r2SCAN+rVV10 predicts that diethylzinc adsorbed on a full inhibitor layer of aniline (bound by aniline → C6H6N* + ½ H2; 2.6 per nm²), less one molecule per cell, on clean molybdenum (110) surface (1.54 nm² cell) has a shortest carbon–molybdenum distance, from the molecule to the surface of 2.57 angstrom, a shortest zinc–molybdenum distance, from the molecule to the surface of 2.59 angstrom, a z(Zn, precursor) − z(top heavy atom, undisturbed layer) of -0.2 angstrom and a q_Bader of the adsorbed molecule of -0.52 e.